ωB97M-V//ωB97X-D3(BJ) predicts that gaseous W(CO)4(PMe3) (name: tetracarbonyl(trimethylphosphine)tungsten) has a root-mean-square radius of the excess electron's orbital at the optimized anion geometry of 2.2 angstrom.